DFT results

At the CCSD(T)//PBE0-D3(BJ) level, the gas-phase reaction Ti(OMe)4 + NH3 → Ti(NH2)(OMe)3 + MeOH (remark: not checked against measurements; the saddle lies below the separated products; the barrier from the reactants' complex may be much higher) shows a H$_{TS}$ − ΣH(separated reactants) at 298 K, one step of 46.5 kJ mol⁻¹. According to RPBE//rev-vdW-DF2, CHCHCHCO(ads) → CCHCHCO(ads) + H(ads) on the Rh(111) surface (remark: not checked against measurements) has a reaction energy for separately adsorbed reactants and products of -0.27 eV. At the r2SCAN level, H on P's site in zinc-blende AlP (space group F-43m) (charge +2, H relaxed off the site) shows an interatomic distance from H to each of its 2 nearest Al among the neighbours of H and of its original site of 1.92 Å, a H–Al stretching force constant for the 2 nearest Al atoms among the neighbors of H and of its initial site of 0.2 eV/Å², a H–Al distance (3rd to 4th nearest Al among the neighbors of H and of its initial site) of 3.48 Å and a k$_{stretch}$(H–Al) for the 3rd–4th closest Al to H among those adjacent to it or to its initial site of -0.3 eV/Å². At the PBEsol level, a supported Pt_5 cluster on bare WC(0001), W-terminated (lowest-lying isomer found, unreacted with the support) (remark: the same calculation in r2SCAN+rVV10 missed its lab check; a larger cell may hold a lower, longer shape; the program warned about an electronic state) shows an energy released per atom on forming the adsorbed cluster from free gas-phase atoms (positive if exothermic) of 7.09 eV. At the rev-vdW-DF2 level, trisilylamine adsorbed on Mo(110), with half a layer of O in threefold hollows (2×1) (coverage 0.89 per nm², reacted: split into Si3NH6 (on Mo and O) and 3 × H (on Mo), 3 Si-H bonds opened) (remark: not checked against measurements; other products may be lower) shows a reactive adsorption energy from the gas (negative if exothermic) of -3.07 eV. According to HSE06, the Si$_{N}$ defect in ScAl$_{7}$N$_{8}$ (space group Cm) (alloy with ordered site occupancy, 2a crystallographic site with 4 adjacent aluminum atoms, 1.94 Å away on average) has a d$_{NN}$(Si–Al) at q = -1 of 2.26 Å and a distance of the Si atom from the lattice site, charge -1 of 0.06 Å. According to PBE0-D3(BJ)//ωB97X-D3(BJ), the electron-induced heterolytic cleavage FCN → CN⁺ + F⁻ in the gas phase (parent molecule: cyanogen fluoride) (remark: not checked against measurements) has a thermodynamic threshold (T = 0 K) of 16.10 eV. According to PBEsol ΔSCF on r²SCAN geometries, P on N's site in β-Si3N4 (space group P63/m) (charge 0, on the N site with 3 Si at 1.73 to 1.74 Å, atom: P with 3 Si at 2.09 to 2.10 Å, part of the defect) (remark: such values missed their lab check, which had only other elements) has a P 2p BE shift referenced to the phosphorus-on-silicon defect with charge +1 of -5.91 eV. According to CCSD(T)//ωB97X-D3(BJ), gaseous AsO2Br (name: bromodioxoarsenic) (remark: not checked against measurements) has a vertical ionization energy of 11.86 eV, an adiabatic ionization energy of 11.38 eV, a vertical electron affinity of 1.42 eV, an adiabatic EA of 2.92 eV and a VDE of the anion of 3.80 eV. According to HSE06 on r²SCAN geometries, an O atom (bonded to 2 In and 1 Ga at 1.95 to 2.27 Å) in amorphous indium gallium zinc oxide with an atomic ratio of In:Ga:Zn = 2:2:1 (pristine, quenched model 7) (remark: such values missed their lab check; a learned potential made the glass) has a C_Q (e²qQ/h) of ¹⁷O of 3.53 MHz. According to transition-state theory on optB88-vdW//r²SCAN+rVV10, tetrakis(dimethylamido)hafnium adsorbed on a full inhibitor layer of butyl(dimethylamino)dimethylsilane (bound by SiMe2(nBu)(NMe2) → SiC8H20N* + ½ H2; 1.3 per nm²) on bare Cu(111) (1.48 nm² cell, gas at 10 Pa) (remark: not checked against measurements; with estimated vibrations) has a log10(equilibrium coverage) of the molecularly adsorbed species at 250 °C, as a fraction of sites and with reactions neglected of -5.6. According to DD-r²SCAN, interstitial Ti in 4H-SiC (space group P63mc) (net spin 2 μB at charge +2 and 3 μB at charge +1) has a mass-weighted displacement ΔQ between charge states +2 and +1 of 0.77 amu^½ Å and a maximum ionic displacement between the +2 and +1 charge states of 0.06 Å.